Simulation summary

r²SCAN run on Nb-Pd-Ag compound NbPd6Ag (space group Cmmm, orthorhombic), (001) surface (remark: on (001), next to Pd) finished: r2SCAN E_act for surface dissociation of H2 (gas-phase initial state) = 0.053 eV, dissociation barrier of adsorbed H2 (r2SCAN) = 0.18 eV, DFT-r2SCAN transition-state energy for bond cleavage in H2 = 0.05 eV
r²SCAN run on stannite copper zinc germanium sulfide, (110) surface (remark: on (110), next to S and Zn) finished: r2SCAN E_act for surface dissociation of H2 (gas-phase initial state) = 0.694 eV, dissociation barrier of adsorbed H2 (r2SCAN) = 0.79 eV, DFT-r2SCAN transition-state energy for bond cleavage in H2 = 0.69 eV
r²SCAN run on Y-In compound Y3In5 (space group Cmcm, orthorhombic), (111) surface (remark: on (111), with the saddle 0.08 eV below the gas) finished: r2SCAN E_act for surface dissociation of H2 (gas-phase initial state) = 0 eV
r²SCAN run on cubic antiperovskite Ni3ZnN, (100) surface (remark: on the NiZn side of (100), with the saddle 0.60 eV below the gas) finished: r2SCAN E_act for surface dissociation of H2 (gas-phase initial state) = 0 eV
r²SCAN run on BiTh2N2 (space group I4/mmm), (103) surface (remark: on (103), next to N and Th) finished: r2SCAN E_act for surface dissociation of H2 (gas-phase initial state) = 0.365 eV, DFT-r2SCAN transition-state energy for bond cleavage in H2 = 0.36 eV, adsorption energy ΔE_ads of H2 dissociated into neighboring fragments, calculated with r2SCAN = 0.03 eV
r²SCAN run on magnesium gallium nitride (Mg3GaN) (space group Pm-3m, cubic), (100) surface (remark: on the Mg2N side of (100), nearest to Mg and N) finished: r2SCAN E_act for surface dissociation of H2 (gas-phase initial state) = 0.669 eV, adsorption energy ΔE_ads of H2 dissociated into neighboring fragments, calculated with r2SCAN = -0.66 eV, DFT-r2SCAN transition-state energy for bond cleavage in H2 = 0.67 eV
r²SCAN run on yttrium hafnium nitride (YHf3N4) (space group C2/m, monoclinic), (101) surface (remark: on (101), next to Hf) finished: r2SCAN E_act for surface dissociation of H2 (gas-phase initial state) = 0.355 eV, dissociation barrier of adsorbed H2 (r2SCAN) = 0.44 eV, DFT-r2SCAN transition-state energy for bond cleavage in H2 = 0.36 eV, adsorption energy ΔE_ads of H2 dissociated into neighboring fragments, calculated with r2SCAN = -0.99 eV
the study of a molecule's splitting in DFT (r²SCAN, on a path from the gas that only a learned potential relaxed) run on calcium nickel boride (Ca3Ni7B2) (space group R-3m, rhombohedral), (0001) surface (remark: on (0001)) finished: r2SCAN E_act for surface dissociation of H2 (gas-phase initial state) = 0 eV
r²SCAN run on indium titanium nitride (InTi4N3) (space group P6_3/mmc, hexagonal), (10-10) surface (remark: on (10−10), with the saddle 0.09 eV below the gas) finished: r2SCAN E_act for surface dissociation of H2 (gas-phase initial state) = 0 eV
r²SCAN run on niobium zinc nitride (Nb3Zn3N) (space group Fd-3m, cubic), (111) surface (remark: on the Zn side of (111), with the saddle 0.67 eV below the gas) finished: r2SCAN E_act for surface dissociation of H2 (gas-phase initial state) = 0 eV
r²SCAN run on copper nickel oxide (CuNi9O10) (space group P-1, triclinic), (120) surface (remark: on (120), next to Ni and O) finished: r2SCAN E_act for surface dissociation of H2 (gas-phase initial state) = 0.46 eV, dissociation barrier of adsorbed H2 (r2SCAN) = 0.62 eV, DFT-r2SCAN transition-state energy for bond cleavage in H2 = 0.46 eV, adsorption energy ΔE_ads of H2 dissociated into neighboring fragments, calculated with r2SCAN = 0.29 eV
r²SCAN run on Sb3AsTe6 (space group R3m, rhombohedral), (11-20) surface (remark: on (11−20), next to Sb and Te) finished: r2SCAN E_act for surface dissociation of H2 (gas-phase initial state) = 0.99 eV, DFT-r2SCAN transition-state energy for bond cleavage in H2 = 0.99 eV
r²SCAN run on orthorhombic MnCoSi, (101) surface (remark: on (101), nearest to Co) finished: r2SCAN E_act for surface dissociation of H2 (gas-phase initial state) = 0.1 eV, DFT-r2SCAN transition-state energy for bond cleavage in H2 = 0.10 eV
r²SCAN run on Ho-In compound Ho2In (space group P6_3/mmc, hexagonal), (11-20) surface (remark: on (11−20), with the saddle 0.14 eV below the gas) finished: r2SCAN E_act for surface dissociation of H2 (gas-phase initial state) = 0 eV
r²SCAN run on perovskite SrVO3, (001) surface (remark: on the SrO side of (001), next to O and Sr) finished: r2SCAN E_act for surface dissociation of H2 (gas-phase initial state) = 0.205 eV, dissociation barrier of adsorbed H2 (r2SCAN) = 0.31 eV, DFT-r2SCAN transition-state energy for bond cleavage in H2 = 0.21 eV, adsorption energy ΔE_ads of H2 dissociated into neighboring fragments, calculated with r2SCAN = 0.18 eV
r²SCAN run on magnesium zirconium oxide (Mg2ZrO4) (space group P4_122, tetragonal), (110) surface (remark: on (110), next to Mg and O) finished: r2SCAN E_act for surface dissociation of H2 (gas-phase initial state) = 0.473 eV, dissociation barrier of adsorbed H2 (r2SCAN) = 0.60 eV, DFT-r2SCAN transition-state energy for bond cleavage in H2 = 0.47 eV, adsorption energy ΔE_ads of H2 dissociated into neighboring fragments, calculated with r2SCAN = 0.21 eV
the study of a molecule's splitting in DFT (r²SCAN, on a path from the gas that only a learned potential relaxed) run on zirconium niobium boride (ZrNbB2) (space group Amm2, orthorhombic), (001) surface (remark: on the Nb side of (001)) finished: r2SCAN E_act for surface dissociation of H2 (gas-phase initial state) = 0 eV
r²SCAN run on SrGaAs (space group Pnma), (101) surface (remark: on (101), next to Ga and Sr) finished: r2SCAN E_act for surface dissociation of H2 (gas-phase initial state) = 0.714 eV, dissociation barrier of adsorbed H2 (r2SCAN) = 0.80 eV, DFT-r2SCAN transition-state energy for bond cleavage in H2 = 0.71 eV, adsorption energy ΔE_ads of H2 dissociated into neighboring fragments, calculated with r2SCAN = -0.24 eV
r²SCAN run on Pd4Sb3Te5 (space group R3, rhombohedral), (10-11) surface (remark: on the Te side of (10−11), next to Pd) finished: r2SCAN E_act for surface dissociation of H2 (gas-phase initial state) = 0.934 eV, DFT-r2SCAN transition-state energy for bond cleavage in H2 = 0.93 eV
r²SCAN run on ZnInGeAs3 (space group C222_1, orthorhombic), (310) surface (remark: on (310), next to As and Ge) finished: r2SCAN E_act for surface dissociation of H2 (gas-phase initial state) = 0.553 eV, dissociation barrier of adsorbed H2 (r2SCAN) = 0.60 eV, DFT-r2SCAN transition-state energy for bond cleavage in H2 = 0.55 eV, adsorption energy ΔE_ads of H2 dissociated into neighboring fragments, calculated with r2SCAN = -0.84 eV
r²SCAN run on hafnium indium nitride (Hf6In2N) (space group P-3m1, trigonal), (10-10) surface (remark: on (10−10), with the saddle 0.17 eV below the gas) finished: r2SCAN E_act for surface dissociation of H2 (gas-phase initial state) = 0 eV
r²SCAN run on CuIn3P2Te2 (space group P-4m2, tetragonal), (001) surface (remark: on (001), next to Cu and Te) finished: r2SCAN E_act for surface dissociation of H2 (gas-phase initial state) = 1.864 eV, adsorption energy ΔE_ads of H2 dissociated into neighboring fragments, calculated with r2SCAN = 1.83 eV, DFT-r2SCAN transition-state energy for bond cleavage in H2 = 1.86 eV
r²SCAN run on hexagonal nickel antimonide, (10-10) surface (remark: on (10−10), next to Ni) finished: r2SCAN E_act for surface dissociation of H2 (gas-phase initial state) = 0.28 eV, DFT-r2SCAN transition-state energy for bond cleavage in H2 = 0.28 eV
r²SCAN run on Gd3GaO (space group Pnma), (100) surface (remark: on (100), nearest to Gd) finished: r2SCAN E_act for surface dissociation of H2 (gas-phase initial state) = 0.015 eV
the study of a molecule's splitting in DFT (r²SCAN, on a path from the gas that only a learned potential relaxed) run on Mg-Pd-Bi compound Mg2Pd5Bi (space group Pbam, orthorhombic), (201) surface (remark: on (201)) finished: r2SCAN E_act for surface dissociation of H2 (gas-phase initial state) = 0 eV
the study of a molecule's splitting in DFT (r²SCAN, on a path from the gas that only a learned potential relaxed) run on tantalum iron boride (TaFeB) (space group P-62m, hexagonal), (11-21) surface (remark: on the FeB side of (11−21)) finished: r2SCAN E_act for surface dissociation of H2 (gas-phase initial state) = 0 eV
the study of a molecule's splitting in DFT (r²SCAN, on a path from the gas that only a learned potential relaxed) run on lanthanum zinc oxide (La4Zn2O) (space group Fd-3m, cubic), (100) surface (remark: on the La side of (100)) finished: r2SCAN E_act for surface dissociation of H2 (gas-phase initial state) = 0 eV
r²SCAN run on magnesium mercury sulfide (MgHg3S4) (space group P-43m, cubic), (100) surface (remark: on (100), next to Hg and S) finished: r2SCAN E_act for surface dissociation of H2 (gas-phase initial state) = 1.277 eV, adsorption energy ΔE_ads of H2 dissociated into neighboring fragments, calculated with r2SCAN = 0.11 eV, DFT-r2SCAN transition-state energy for bond cleavage in H2 = 1.28 eV
r²SCAN run on HgAsP (space group R3m), (11-20) surface (remark: on (11−20), nearest to As and P) finished: r2SCAN E_act for surface dissociation of H2 (gas-phase initial state) = 0.979 eV, DFT-r2SCAN transition-state energy for bond cleavage in H2 = 0.98 eV
r²SCAN run on gallium titanium nitride (GaTi8N4) (space group I4/m, tetragonal), (310) surface (remark: on (310), with the saddle 0.54 eV below the gas) finished: r2SCAN E_act for surface dissociation of H2 (gas-phase initial state) = 0 eV
r²SCAN run on Zr-Cu-Al compound Zr4CuAl (space group I422, tetragonal), (211) surface (remark: on the ZrCu side of (211), with the saddle 0.32 eV below the gas) finished: r2SCAN E_act for surface dissociation of H2 (gas-phase initial state) = 0 eV
the study of a molecule's splitting in DFT (r²SCAN, on a path from the gas that only a learned potential relaxed) run on calcium iridium oxide (Ca2IrO4) (space group P-62m, hexagonal), (11-20) surface (remark: on the CaO side of (11−20)) finished: r2SCAN E_act for surface dissociation of H2 (gas-phase initial state) = 0 eV